Computed values

Task: estimate the PBEsol (partly with r2SCAN force constants) + T-matrix result for substitutional Re on the Al site (Re_Al) in AlN (uncharged) (remark: not checked against measurements).
Answer: lowest resonant phonon-scattering frequency, sharp or broad, from the scattering phase shifts 3.4 THz